bare NiSi(010), in the setting Pnma, whose b is the shortest axis, surface Ni atom (bonded to 5 Si, and to 2 Si of the adsorbate; 0.3 Å above the adsorbate-free surface's top heavy atom) beside intact adsorbed Si2H6, coverage 0.89 per nm² | r2SCAN on r2SCAN+rVV10 geometries (remark: the thin slab distorts; the surface is metastable, as it has a lower form; at best metastable, as a reacted form is lower) | Bader charge of Ni (ground state) -0.39 e | Bader charge of Ni (with the core hole, counting its charge) 0.01 e
clean (110) surface of NiAl, surface Ni atom (bonded to H, 6 Al and 4 Ni, and to Si of the adsorbate; level with the adsorbate-free surface's top heavy atom; one of 2 alike) beside reacted trisilylamine (split into H7NSi3 (on Al and Ni) and 2 × H (on Ni)), 1.08 nm⁻² coverage | r2SCAN on r2SCAN+rVV10 geometries (remark: other products may be lower) | Bader charge of Ni (ground state) -1.30 e | Bader charge of Ni (with the core hole, counting its charge) -0.55 e | range of the initial-state Ni 2p3/2 shifts over the like atoms (highest less lowest) 0.09 eV